{"formula": "reaction 13/15 Al3Ta(s) + TaCl5(g) → 14/15 Ta2Al(s) + 5/6 [AlCl3]2(g)", "xc": "optB88-vdW//rev-vdW-DF2", "remark": "this method missed its lab check, putting depositions too far uphill", "ΔEel for the reaction [eV]": -1.79, "reaction free energy at 200 °C with each gas at 1 bar [eV]": -1.70, "reaction free energy at 300 °C with each gas at 1 bar [eV]": -1.69, "reaction free energy at 400 °C with each gas at 1 bar [eV]": -1.68}
{"formula": "electron-impact cracking of IrI(CO) gas to IrI⁺ + CO + 2e⁻", "xc": "CCSD(T)//ωB97X-D3(BJ)", "remark": "not checked against measurements; a ground state's spin is unsure", "0 K thermochemical limit for the reaction [eV]": 10.81}